First-principles data

SiO2 in I-42d by PBEsol -> relative energy E_rel (reference: C2221 structure) -3.87 meV/atom